Formula & Symmetry & Functional & Result \\
\hline
Bi2MnF11 & C2/c & r2SCAN+U & formation energy -2.38 eV per atom \\
CuGaMgPd & F$\bar{4}$3m & r2SCAN meta-GGA & permittivity at 633 nm (ε1) -8.9; permittivity at 633 nm (ε2) 1.4 \\
Ag$_{3}$Sc$_{6}$Zn & P2$_{1}$/m & r2SCAN meta-GGA & nearest neighbours (Sc–Ag) 2.76 Å; nearest neighbours (Sc–Zn) 2.76 Å \\
Al$_{2}$Pd$_{8}$Si & C2/m & r2SCAN meta-GGA & colour CIELAB (L*) 80; colour CIELAB (a*) -1; colour CIELAB (b*) 6; colour CIELAB (C*) 6 \\
Y4CuIn & P21/m & r2SCAN meta-GGA & width of hyperbolic range 0.00 eV; mean interband ε2 from 800 to 2500 nm 35 \\
LaZr2Fe9 & R-3m & r2SCAN meta-GGA & volume 15.1 Å³ per atom \\
Co$_{3}$La & R$\bar{3}$m & r2SCAN meta-GGA & colour CIELAB (L*) 80; colour CIELAB (a*) -2; colour CIELAB (b*) -1; colour CIELAB (C*) 2 \\
CeFeO$_{12}$W$_{3}$ & P$\bar{1}$ & r2SCAN+U & magnetic moment 0.06 μB per atom \\
AlMnSi & I4mm & r2SCAN meta-GGA & electron mass (in the ab plane) 1.5 m_e; electron mass (along c) 0.94 m_e \\
GaLa$_{2}$Sn$_{2}$ & C2/m & r2SCAN meta-GGA & states at the Fermi level per eV per atom of its element (La 5d) 0.24; states at the Fermi level per eV per atom of its element (La 4f) 0.033; states at the Fermi level per eV per atom of its element (Ga 4s) 0.009; states at the Fermi level per eV per atom of its element (Ga 4p) 0.052; states at the Fermi level per eV per atom of its element (Sn 5s) 0.006; states at the Fermi level per eV per atom of its element (Sn 5p) 0.10 \\
FLaS & P6$_{3}$/mmc & r2SCAN meta-GGA & electrons per atom (filled shells, F 2p) 5.5; band centre from the valence band top (filled shells, F 2p) -3.92 eV \\
CoIn$_{4}$ & Im$\bar{3}$m & r2SCAN + SOC & spin magnetisation 0.16 T \\
Ba3MnSb2O9 & C2/c & r2SCAN+U & electron density of states mass 0.40 m_e; effective density of conduction states at 300 K 6.3e+18 per cm³; distance to the next conduction band of its spin 0.73 eV; hole mass 1.9 m_e; hole density of states mass 5.9 m_e; effective density of valence states at 300 K 3.6e+20 per cm³ \\
TlMnBr4 & P-1 & r2SCAN+U+rVV10 & largest spin moment within a sphere 4.01 μB \\
CrHfO$_{6}$V & P4$_{2}$nm & r2SCAN+U & quadrupole coupling size (Hf) 1066 MHz; highest NQR line (Hf) 228 MHz; field gradient Vzz (V) -1.14 ×10²¹ V/m²; field gradient's asymmetry (V) 0.82; quadrupole coupling size (V) 1.43 MHz; highest NQR line (V) 0.285 MHz \\
AsBiCaCdSr & Cmc2$_{1}$ & HSE06 hybrid DFT & computed band gap 0.76 eV \\